HSE06 run on Tl2GeSe3 (P-1), As_Se (site 2 of 3), 1 out of 18 finished: computed width of the largest electronic gap close to E_F = 1.354 eV, computed HOMO-LUMO gap = 0.000 eV [experiment: undoped Tl2GeSe3 (triclinic, P-1): band gap = 1.7 eV]
r²SCAN run on Pt2Ni3Al5 (P4/mmm), (110) surface, 8.3 Å thick layer finished: surface energy = 1.45 J/m2